Simulation summary

Q: What does PET-OMat-S (machine-learned potential) give for Hf$_{3}$Cr$_{5}$ (space group Cmmm)?
A: The lowest optical phonon at the zone centre (negative if imaginary) is 89.20 cm⁻¹.

Q: What does PBEsol+D3 give for CsClF (space group I4/mmm)?
A: The lowest optical phonon at the zone centre (negative if imaginary) is 36.76 cm⁻¹.